Calculated properties

Formula; Space group; Case; experimental value; Theory; Result
ordered Hf0.5Zr0.5O2; P-4m2; 3 GPa; Hf0.5Zr0.5O2 (alloy): static permittivity 61 (10 nm film, 1 kHz, zero bias, oxygen-deficient (0.1 s ozone dose), mixed orthorhombic/tetragonal, small-signal capacitance); DFT-PBE; static dielectric constant 76
TiSnS4; P3m1; at 1 GPa; -; GLLB-SC; hole mass (harmonic mean over directions) 0.734 m_e